DFT results

Bi3 La4 Sb1 Y4 in No. 107 by r²SCAN+SOC -> formation energy -0.89 eV/atom
CaIr2SiP in I4mm by BEEF-vdW -> volume 16.5 Å³/atom